Within optB88-vdW//rev-vdW-DF2, the surface reaction SiH2OC(CH3)(CHC(CH3)(O))(ads) → acac(ads) + SiH2(ads) on NiSi2(111) with Si termination (acac: acetylacetonate) (remark: the same calculation in rev-vdW-DF2 missed its lab check) is found to have a reaction barrier measured from the adsorbed reactant of 1.16 eV.

Within r2SCAN+rVV10//rev-vdW-DF2, SiFI_ad → SiI_ad + F_ad on IrSi (011) (Si-terminated, axes b < a < c) (remark: the same calculation in rev-vdW-DF2 missed its lab check) is found to have a reaction barrier measured from the adsorbed reactant of 0.59 eV.

Within rev-vdW-DF2, the reaction Mo(NH3)(OH)* → Mo(NH3)* + OH* on Mo/N-terminated β-Mo2N(001) (remark: this method missed its lab check) is found to have a reaction barrier measured from the adsorbed reactant of 0.71 eV.

SiH4* → SiH3* + H* on Cu(111) was studied in optB88-vdW//rev-vdW-DF2 (remark: the same calculation in rev-vdW-DF2 missed its lab check), where its reaction barrier measured from the adsorbed reactant equals 0.05 eV and its apparent activation barrier, referenced to the gas-phase reactant equals -0.12 eV.

Within r2SCAN+rVV10//rev-vdW-DF2, the reaction Mo((CH3)3CN)2(CH3NCH2)(N(CH3)2)* → Mo((CH3)3CN)2(N(CH3)2)* + CH3NCH2* on Si-terminated hexagonal MoSi2(10-11) (remark: the same calculation in rev-vdW-DF2 missed its lab check; only an estimate, as no saddle converged) is found to have a reaction barrier measured from the adsorbed reactant of 0.87 eV.

CHOH* → HCO* + H* on Ir(211) was studied in rev-vdW-DF2 (remark: this method missed its lab check), where its reaction barrier measured from the adsorbed reactant equals 0.68 eV.

Within RPBE//rev-vdW-DF2, Ti(NH)Cl3* dissociation into TiCl3* and NH* on the N/Ti-terminated TiN(100) surface is found to have a reaction barrier measured from the adsorbed reactant of 2.50 eV.

Within r2SCAN+rVV10//rev-vdW-DF2, the reaction CH2NH* → CHNH* + H* on Co(0001) (remark: the same calculation in rev-vdW-DF2 missed its lab check) is found to have a reaction barrier measured from the adsorbed reactant of 0.31 eV and an apparent activation barrier, referenced to the gas-phase reactant of -1.39 eV.

the reaction CH3CH2I* → CH3CHI* + H* on Ru(0001) was studied in r2SCAN+rVV10//rev-vdW-DF2 (remark: the same calculation in rev-vdW-DF2 missed its lab check; only an estimate, as no saddle converged; further bonds break past the saddle; the top lies below the separated reactants or products), where its reaction barrier measured from the adsorbed reactant equals 0.10 eV and its apparent activation barrier, referenced to the gas-phase reactant equals -1.54 eV.

the reaction Mo(N(CH3)2)3* → Mo(N(CH3)2)2* + N(CH3)2* on Mo(111) was studied in rev-vdW-DF2 (remark: this method missed its lab check), where its reaction barrier measured from the adsorbed reactant equals 0.08 eV.

Within rev-vdW-DF2, the reaction Ni(acac)* → Ni* + acac* on Al/Ni-terminated NiAl(110) precovered with 12.8 Al per nm² (0.94 nm² cell, acac: acetylacetonate) (remark: this method missed its lab check on clean surfaces' barriers; an adsorbed state may be short-lived) is found to have a reaction barrier measured from the adsorbed reactant of 0.10 eV.

Within rev-vdW-DF2, the reaction Me-amd* → CH3NC(CH3)NCH2* + H* on Co/Si-terminated CoSi(100) (Me-amd: N,N'-dimethylacetamidinate) (remark: this method missed its lab check) is found to have a reaction barrier measured from the adsorbed reactant of 0.72 eV.

Within RPBE//rev-vdW-DF2, CH3CCHC(CH3)O* dissociation into CH3C(CH)O* and CH3C* on the Al/Co-terminated CoAl(110) surface is found to have a reaction barrier measured from the adsorbed reactant of 0.36 eV.

Within RPBE//rev-vdW-DF2, the reaction Si2H6* → 2 SiH3* on Si-terminated Mo3Si(110) (remark: an adsorbate has partly split; an earlier saddle may be higher) is found to have a reaction barrier measured from the adsorbed reactant of 0.11 eV.

Within optB88-vdW//rev-vdW-DF2, the splitting of surface-bound CH2C(CH)N into surface-bound CH2CCH and one nitrogen adatom on the nickel/silicon-terminated (010) face of NiSi (b the shortest axis, c the longest) (remark: the same calculation in rev-vdW-DF2 missed its lab check) is found to have a reaction barrier measured from the adsorbed reactant of 1.34 eV.

Within optB88-vdW//rev-vdW-DF2, dissociation of adsorbed AlH(CH3)2 into Al(CH3)2* and H* on Al-terminated θ-CuAl2(001) (remark: the same calculation in rev-vdW-DF2 missed its lab check; the top lies below the separated reactants or products) is found to have a reaction barrier measured from the adsorbed reactant of 0.43 eV and an apparent activation barrier, referenced to the gas-phase reactant of -1.13 eV.

Within RPBE//rev-vdW-DF2, Al(CH3O)I* → Al(CH3O)* + I* on the Al-terminated Al3Ta(110) surface (remark: the surface itself rearranges) is found to have a reaction barrier measured from the adsorbed reactant of 0.86 eV.

Within r2SCAN+rVV10//rev-vdW-DF2, the cleavage of adsorbed SiF2CH3 into adsorbed SiFCH3 and one F adatom on the Si-terminated (021) face of TiSi2 in the C49 structure (lattice constants ordered a < c < b) (remark: the same calculation in rev-vdW-DF2 missed its lab check) is found to have a reaction barrier measured from the adsorbed reactant of 0.91 eV.

the dissociation of adsorbed cyclo[CH2CH2CHCHCH] into adsorbed CpH and H on the Al/Ir-terminated IrAl(110) surface was studied in rev-vdW-DF2 (remark: this method missed its lab check), where its reaction barrier measured from the adsorbed reactant equals 0.70 eV.

the reaction cyclo[CCCHCHCH]* → CCHCHCHC* on Al-terminated γ-TiAl(110) was studied in r2SCAN+rVV10//rev-vdW-DF2 (remark: the same calculation in rev-vdW-DF2 missed its lab check; the slab's lower magnetic state isn't used), where its reaction barrier measured from the adsorbed reactant equals 0.23 eV.

Within rev-vdW-DF2, the reaction CH2C* → CHC* + H* on Rh(111) precovered with 6.0 CO per nm² (1.01 nm² cell) (remark: this method missed its lab check on clean surfaces' barriers) is found to have a reaction barrier measured from the adsorbed reactant of 1.35 eV, an Ea,rev (from separately adsorbed products) of 0.76 eV and a transition-state energy relative to that on the clean surface, both referenced to the gas phase of 0.14 eV.

Within r2SCAN+rVV10//rev-vdW-DF2, SiFI* → SiI* + F* on the Si-terminated TaSi2(10-12) surface (remark: the same calculation in rev-vdW-DF2 missed its lab check; the surface itself rearranges) is found to have a reaction barrier measured from the adsorbed reactant of 0.36 eV.

the reaction MoH2Cp2* → MoH2(cyclo[CCHCHCHCH])(Cp)* + H* on Si-terminated Mo5Si3(110) was studied in optB88-vdW//rev-vdW-DF2 (remark: the same calculation in rev-vdW-DF2 missed its lab check; the saddle has no imaginary mode on a rigid slab), where its reaction barrier measured from the adsorbed reactant equals 0.89 eV and its apparent activation barrier, referenced to the gas-phase reactant equals -0.75 eV.

Within r2SCAN+rVV10//rev-vdW-DF2, Si(CH3)2(OC(CH3)(CHC(CH3)(O)))* → Si(CH3)(OC(CH3)(CHC(CH3)(O)))* + CH3* on the Ni(111) surface (remark: the same calculation in rev-vdW-DF2 missed its lab check) is found to have a reaction barrier measured from the adsorbed reactant of 0.36 eV.